Fe3Ni5 in P4/mmm, at 6 GPa; mBEEF; magnetic moment 1.47 μB/atom
cubic intermetallic Cr2Co in Fd-3m, No. 227, constrained to the Cr2Ru lattice; PBEsol+SOC; magnetic moment 0.23 μB/atom
tetragonal uranium rhodium silicide URh2Si2 in I4/mmm, No. 139, +3.6% biaxial strain in (110), no Poisson relaxation; PBEsol+SOC; magnetic moment 0.00 μB/atom
MnC18N5H16O4 in P-1, +3% uniaxial strain along [001]; r2SCAN+SOC; magnetic moment 0.09 μB/atom